HSE06 (relaxed in HSE06) gives N on O's site in amorphous InGaZnO4 of low density (5.53 g/cm³) (at an O site originally bonded to Ga at 1.88 Å, Zn at 1.96 Å, Zn at 2.03 Å, Zn at 2.12 Å) (remark: a learned potential made the glass; not checked against measurements, and a related check on crystals missed; the RPA puts such levels lower in energy; one site in one model; includes a lasting rearrangement of the glass) a (+1/-1) CTL below the CBM of 0.74 eV.